Calculated properties

[HSE06] Sb on Se's site in free-standing monolayer 2H-WSe2 (remark: such sites, shapes and spins missed their lab check): distance from the Sb atom to its nearest neighbour, W (charge +1) = 2.79 Å, Bader charge of the Sb atom (charge +1) = 0.14 e, net spin moment (charge 0) = 1 μB, distance from the Sb atom to its nearest neighbour, W (charge 0) = 2.75 Å, Bader charge of the Sb atom (charge 0) = 0.06 e, net spin moment (charge -1) = 0.0 μB